{"formula": "orthorhombic CoIr₂Sn₃", "sg": "Amm2", "xc": "r2SCAN", "magnetic moment [μB/atom]": 0.00}
{"formula": "monoclinic SrYMgFeO₆", "sg": "Pc", "xc": "r²SCAN+U", "magnetic moment [μB/atom]": 0.00}
{"formula": "tetragonal RbInTe₂", "sg": "I4/mcm", "xc": "rev-vdW-DF2", "magnetic moment [μB/atom]": 0.00}
{"formula": "rhombohedral Ca₂Al₃Zr₁₄N₁₉", "sg": "R3m", "xc": "r2SCAN", "magnetic moment [μB/atom]": 0.00}